DFT results

Task: estimate the r2SCAN+rVV10 result for ZrN2I4 (P-1).
Answer: shortest N–N bond length 1.10 Å and minimum Zr–I interatomic distance 2.77 Å